With r²SCAN, we obtain for an O atom (neighbours Zn at 1.88 Å (which has 4 O), In at 2.09 Å (5 O), In at 2.13 Å (6 O); 3.49 Å from the defect) at an O vacancy (charge +2; the missing O was bonded to 3 In; nearest metals In at 2.1 Å, In at 2.5 Å, In at 2.8 Å, Zn at 3.0 Å and Zn at 3.3 Å) in amorphous oxide of In and Zn in the atomic ratio 2:1 (remark: such values missed their lab check; a learned potential made the glass; includes a lasting rearrangement of the glass) an oxygen-17 quadrupolar coupling C_Q of 5.18 MHz and a quadrupolar asymmetry of 0.37.
With PBE0-D3(BJ)//ωB97X-D3(BJ), we obtain for the gas-phase ligand exchange Cu(acac)2 + SiH(CH3)3 → CuH(acac) + Si(CH3)3(OC(CH3)(CHC(CH3)(O))) (acac: acetylacetonate) (remark: not checked against measurements; the saddle lies below the separated products) a ΔH‡ (298 K, doublet path, vs. separated reactants) of 90.3 kJ mol⁻¹.